Simulation summary

compound & space group & case & theory & remark & result & experiment \\
\hline
CdPbS$_{2}$ (cadmium lead sulfide) & P$\bar{4}$m2 & - & DFT (PBEsol) & - & hole mass (harmonic mean over directions) 0.778 m_e & - \\
LaYCu2O4 & P2/m & - & DFT (LDA) & doubtful & hole mass (harmonic mean over directions) 1.747 m_e & - \\
CdAs2 & I4122 & - & WC & doubtful: the gap is so narrow that the bands may be inverted & hole mass (harmonic mean over directions) 0.165 m_e & hole mass 0.094 m_e (tetragonal, single crystal, longitudinal, cyclotron resonance) \\
periclase (MgO) & - & +0.8% axial strain in the [001] direction & rev-vdW-DF2 & - & hole mass (harmonic mean over directions) 0.853 m_e; energy relative to the unstrained cell 0.446 meV/atom; uniaxial stress, positive in tension 1.881 GPa & - \\
wurtzite MgS & P63mc & - & vdW-DF-cx & - & hole mass (harmonic mean over directions) 0.670 m_e & - \\
half-Heusler TaFeSb & F-43m & - & DFT (PBEsol) & - & hole mass (harmonic mean over directions) 0.927 m_e; shear modulus (Hill average) 95.72 GPa; Young's modulus (Hill average) 246.4 GPa; elastic constant C11 356.9 GPa; elastic constant C12 111.0 GPa & - \\
zinc-blende CdTe & F$\bar{4}$3m & -0.5% (110) biaxial strain & DFT (PBEsol) & - & hole mass (harmonic mean over directions) 0.135 m_e; shear modulus (Hill average) 14.00 GPa; Young's modulus (Hill average) 37.87 GPa; energy relative to the unstrained cell 0.373 meV/atom; mean in-plane stress, positive in tension -0.310 GPa & unstrained CdTe (F-43m): shear modulus 14.2 GPa; unstrained CdTe (zincblende, F-43m): hole mass 0.66 m_e, Young's modulus 37 GPa \\
B$_{6}$P & R$\bar{3}$m & -1.2% (0001) biaxial strain & vdW-DF-C09 & doubtful & hole mass (harmonic mean over directions) 0.760 m_e & - \\
CdZn2SSe2 & I-4m2 & - & optB88-vdW & - & hole mass (harmonic mean over directions) 0.245 m_e & - \\
ferroelectric LiNbO$_{3}$ & R3c & - & GLLB-SC & doubtful & hole mass (harmonic mean over directions) 2.382 m_e & - \\
zinc-blende ZnSe & - & -2% axial strain in the [001] direction & DFT (PBEsol) & - & hole mass (harmonic mean over directions) 0.214 m_e; energy relative to the unstrained cell 1.419 meV/atom; uniaxial stress, positive in tension -0.943 GPa & unstrained ZnSe (zincblende, F-43m): hole mass 0.6 m_e (300 K) \\
ScInN2 & R3m & at 10 GPa & DFT (LDA) & - & hole mass (harmonic mean over directions) 0.965 m_e & - \\